Simulation summary

1. GaAgNb<sub>4</sub>C<sub>2</sub> (space group P-6m2): r²SCAN electrons per atom (filled shells, Nb 4d) 4.1, band centre from the Fermi level (filled shells, Nb 4d) -3.13 eV, electrons per atom (filled shells, Ag 4d) 9.7, band centre from the Fermi level (filled shells, Ag 4d) -4.88 eV, electrons per atom (filled shells, Ga 4s) 1.1, band centre from the Fermi level (filled shells, Ga 4s) -6.49 eV
2. In<sub>2</sub>HgF<sub>2</sub> (space group I4/mmm): r²SCAN electrons per atom (filled shells, Hg 5d) 9.9, band centre from the Fermi level (filled shells, Hg 5d) -7.13 eV, electrons per atom (filled shells, In 5s) 1.6, band centre from the Fermi level (filled shells, In 5s) -3.74 eV, electrons per atom (filled shells, In 5p) 1.0, band centre from the Fermi level (filled shells, In 5p) -4.83 eV
3. MoK<sub>2</sub>Cl<sub>2</sub>F<sub>4</sub> (space group C2/m): r²SCAN+U electrons per atom (filled shells, F 2p) 5.6, band centre from the valence band top (filled shells, F 2p) -4.11 eV
4. La2MgPtO6 (space group R-3): r²SCAN electrons per atom (filled shells, O 2p) 4.9, band centre from the valence band top (filled shells, O 2p) -3.02 eV
5. TaZr<sub>2</sub>ScO (space group P4/mmm): r²SCAN electrons per atom (filled shells, O 2p) 4.9, band centre from the Fermi level (filled shells, O 2p) -6.90 eV
6. ZrGeSb (space group P4/nmm): r²SCAN electrons per atom (filled shells, Sb 5s) 1.6, band centre from the Fermi level (filled shells, Sb 5s) -9.24 eV, electrons per atom (filled shells, Sb 5p) 3.4, band centre from the Fermi level (filled shells, Sb 5p) -2.66 eV
7. Sn<sub>2</sub>Zn (space group Fm-3m): r²SCAN electrons per atom (filled shells, Zn 3d) 10, band centre from the Fermi level (filled shells, Zn 3d) -7.90 eV, electrons per atom (filled shells, Sn 5s) 1.7, band centre from the Fermi level (filled shells, Sn 5s) -6.97 eV, electrons per atom (filled shells, Sn 5p) 2.7, band centre from the Fermi level (filled shells, Sn 5p) -3.35 eV
8. Ba<sub>5</sub>AsI<sub>5</sub> (space group C2/m): r²SCAN+rVV10 electrons per atom (filled shells, Ba 5p) 6.0, band centre from the Fermi level (filled shells, Ba 5p) -15.08 eV, electrons per atom (filled shells, As 4s) 1.8, band centre from the Fermi level (filled shells, As 4s) -10.23 eV, electrons per atom (filled shells, As 4p) 5.0, band centre from the Fermi level (filled shells, As 4p) -2.31 eV
9. GaPt<sub>4</sub>La<sub>2</sub>P<sub>3</sub> (space group P-4m2): r²SCAN electrons per atom (filled shells, La 5d) 2.2, band centre from the Fermi level (filled shells, La 5d) -3.11 eV, electrons per atom (filled shells, La 4f) 0.2, band centre from the Fermi level (filled shells, La 4f) -2.21 eV, electrons per atom (filled shells, Pt 5d) 8.8, band centre from the Fermi level (filled shells, Pt 5d) -4.03 eV
10. La3RhAuO (space group P21/m): r²SCAN electrons per atom (filled shells, La 5d) 1.8, band centre from the Fermi level (filled shells, La 5d) -2.60 eV, electrons per atom (filled shells, La 4f) 0.2, band centre from the Fermi level (filled shells, La 4f) -2.79 eV, electrons per atom (filled shells, Rh 4d) 8.4, band centre from the Fermi level (filled shells, Rh 4d) -2.54 eV
11. Ga<sub>2</sub>Fe<sub>3</sub>Mn (space group C2/c): r²SCAN electrons per atom (filled shells, Ga 4p) 2.6, band centre from the Fermi level (filled shells, Ga 4p) -3.96 eV
12. Ir<sub>9</sub>VNb<sub>2</sub> (space group P4/mmm): r²SCAN electrons per atom (filled shells, Nb 4d) 4.1, band centre from the Fermi level (filled shells, Nb 4d) -3.86 eV, electrons per atom (filled shells, V 3d) 3.8, band centre from the Fermi level (filled shells, V 3d) -2.74 eV, electrons per atom (filled shells, Ir 5d) 7.9, band centre from the Fermi level (filled shells, Ir 5d) -3.70 eV
13. Al<sub>2</sub>GaCo<sub>3</sub> (space group P4/mmm): r²SCAN electrons per atom (filled shells, Co 3d) 8.0, band centre from the Fermi level (filled shells, Co 3d) -2.10 eV, electrons per atom (filled shells, Ga 4s) 1.0, band centre from the Fermi level (filled shells, Ga 4s) -7.98 eV, electrons per atom (filled shells, Ga 4p) 2.4, band centre from the Fermi level (filled shells, Ga 4p) -4.75 eV
14. CaTiAs2 (space group R-3m): r²SCAN electrons per atom (filled shells, Ti 3d) 2.7, band centre from the Fermi level (filled shells, Ti 3d) -2.45 eV, electrons per atom (filled shells, As 4s) 1.7, band centre from the Fermi level (filled shells, As 4s) -10.66 eV, electrons per atom (filled shells, As 4p) 4.2, band centre from the Fermi level (filled shells, As 4p) -2.60 eV
15. Fe2RhPt5 (space group Pbam): r²SCAN electrons per atom (filled shells, Fe 3d) 6.4, band centre from the Fermi level (filled shells, Fe 3d) -4.11 eV, electrons per atom (filled shells, Rh 4d) 8.3, band centre from the Fermi level (filled shells, Rh 4d) -2.74 eV, electrons per atom (filled shells, Pt 5d) 9.0, band centre from the Fermi level (filled shells, Pt 5d) -3.74 eV
16. Hf2CuZn3 (space group Fmmm): r²SCAN electrons per atom (filled shells, Hf 5d) 3.6, band centre from the Fermi level (filled shells, Hf 5d) -2.12 eV, electrons per atom (filled shells, Cu 3d) 9.7, band centre from the Fermi level (filled shells, Cu 3d) -3.32 eV, electrons per atom (filled shells, Zn 3d) 9.9, band centre from the Fermi level (filled shells, Zn 3d) -7.36 eV
17. ThScCsSe<sub>5</sub> (space group Cmcm): r²SCAN+rVV10 electrons per atom (filled shells, Cs 5p) 6.0, band centre from the valence band top (filled shells, Cs 5p) -8.12 eV, electrons per atom (filled shells, Sc 3d) 1.6, electrons per atom (filled shells, Th 6d) 2.4, electrons per atom (filled shells, Th 5f) 0.6, band centre from the valence band top (filled shells, Th 5f) -1.50 eV
18. Ag<sub>4</sub>Sc<sub>3</sub>Ca (space group P4/mmm): r²SCAN electrons per atom (filled shells, Sc 3d) 1.9, band centre from the Fermi level (filled shells, Sc 3d) -1.59 eV, electrons per atom (filled shells, Ag 4d) 9.8, band centre from the Fermi level (filled shells, Ag 4d) -5.24 eV
19. SnK<sub>5</sub>As<sub>3</sub> (space group P2<sub>1</sub>/c): r²SCAN+rVV10 electrons per atom (filled shells, K 3p) 6.0, band centre from the valence band top (filled shells, K 3p) -14.48 eV, electrons per atom (filled shells, Sn 5s) 1.3, band centre from the valence band top (filled shells, Sn 5s) -7.29 eV, electrons per atom (filled shells, Sn 5p) 2.4, electrons per atom (filled shells, As 4s) 1.7
20. FeAgZn (space group P4/nmm): r²SCAN electrons per atom (filled shells, Fe 3d) 6.8, band centre from the Fermi level (filled shells, Fe 3d) -2.57 eV, electrons per atom (filled shells, Ag 4d) 9.9, band centre from the Fermi level (filled shells, Ag 4d) -5.00 eV, electrons per atom (filled shells, Zn 3d) 10, band centre from the Fermi level (filled shells, Zn 3d) -7.55 eV
21. CaAuAl4 (space group Cmcm): r²SCAN electrons per atom (filled shells, Au 5d) 9.5, band centre from the Fermi level (filled shells, Au 5d) -6.49 eV, electrons per atom (filled shells, Al 3p) 2.4, band centre from the Fermi level (filled shells, Al 3p) -3.50 eV
22. ZrAuGe (space group Pnma): r²SCAN electrons per atom (filled shells, Zr 4d) 3.2, band centre from the Fermi level (filled shells, Zr 4d) -2.41 eV, electrons per atom (filled shells, Au 5d) 9.5, band centre from the Fermi level (filled shells, Au 5d) -5.83 eV, electrons per atom (filled shells, Ge 4s) 1.4, band centre from the Fermi level (filled shells, Ge 4s) -9.73 eV
23. SnAg<sub>2</sub>BaGe (space group P4/nmm): r²SCAN electrons per atom (filled shells, Ba 5p) 6.0, band centre from the Fermi level (filled shells, Ba 5p) -13.50 eV, electrons per atom (filled shells, Ag 4d) 9.8, band centre from the Fermi level (filled shells, Ag 4d) -4.98 eV, electrons per atom (filled shells, Sn 5s) 1.6, band centre from the Fermi level (filled shells, Sn 5s) -7.07 eV
24. Sn<sub>4</sub>GeTe<sub>4</sub>Se (space group R3m): r²SCAN+rVV10 electrons per atom (filled shells, Sn 5s) 1.9, band centre from the valence band top (filled shells, Sn 5s) -6.53 eV, electrons per atom (filled shells, Sn 5p) 2.0, electrons per atom (filled shells, Ge 4s) 1.9, band centre from the valence band top (filled shells, Ge 4s) -7.69 eV, electrons per atom (filled shells, Ge 4p) 2.1
25. Pa<sub>2</sub>K<sub>2</sub>Te<sub>5</sub> (space group Cmce): r²SCAN+rVV10 electrons per atom (filled shells, K 3p) 6.0, band centre from the valence band top (filled shells, K 3p) -14.69 eV, electrons per atom (filled shells, Pa 6d) 2.7, electrons per atom (filled shells, Pa 5f) 1.8, band centre from the valence band top (filled shells, Pa 5f) -1.15 eV, electrons per atom (filled shells, Te 5s) 1.7
26. Hg<sub>3</sub>Na<sub>4</sub>CsF<sub>12</sub> (space group Im-3): r²SCAN electrons per atom (filled shells, Cs 5p) 5.9, band centre from the Fermi level (filled shells, Cs 5p) -5.55 eV, electrons per atom (filled shells, Hg 5d) 9.7, band centre from the Fermi level (filled shells, Hg 5d) -4.86 eV, electrons per atom (filled shells, F 2p) 5.7, band centre from the Fermi level (filled shells, F 2p) -2.48 eV
27. La5Zn2N2 (space group Ima2): r²SCAN+rVV10 electrons per atom (filled shells, N 2p) 3.9, band centre from the Fermi level (filled shells, N 2p) -2.83 eV
28. Zn<sub>5</sub>Cu<sub>2</sub>TiHf<sub>2</sub> (space group P4/mbm): r²SCAN electrons per atom (filled shells, Zn 3d) 9.9, band centre from the Fermi level (filled shells, Zn 3d) -7.46 eV
29. ZnAg<sub>5</sub>Ca<sub>2</sub> (space group Cmcm): r²SCAN electrons per atom (filled shells, Ag 4d) 9.9, band centre from the Fermi level (filled shells, Ag 4d) -4.92 eV, electrons per atom (filled shells, Zn 3d) 10, band centre from the Fermi level (filled shells, Zn 3d) -7.41 eV
30. Ru<sub>2</sub>USi<sub>2</sub> (space group I4/mmm): r²SCAN electrons per atom (filled shells, U 6d) 2.6, band centre from the Fermi level (filled shells, U 6d) -3.18 eV, electrons per atom (filled shells, U 5f) 2.9, band centre from the Fermi level (filled shells, U 5f) -0.86 eV, electrons per atom (filled shells, Ru 4d) 7.4, band centre from the Fermi level (filled shells, Ru 4d) -2.76 eV
31. MnCo<sub>2</sub>Na<sub>2</sub>O<sub>6</sub> (space group C2/m): r²SCAN+U electrons per atom (filled shells, Co 3d) 7.2, band centre from the valence band top (filled shells, Co 3d) -1.86 eV, electrons per atom (filled shells, Mn 3d) 4.8, band centre from the valence band top (filled shells, Mn 3d) -3.96 eV, electrons per atom (filled shells, O 2p) 5.0, band centre from the valence band top (filled shells, O 2p) -3.08 eV
32. Ag6AmF12 (space group P-1): r²SCAN electrons per atom (filled shells, Ag 4d) 9.7, band centre from the valence band top (filled shells, Ag 4d) -1.52 eV, electrons per atom (filled shells, Am 6d) 1.1, band centre from the valence band top (filled shells, Am 6d) -4.99 eV, electrons per atom (filled shells, Am 5f) 5.8, band centre from the valence band top (filled shells, Am 5f) -1.58 eV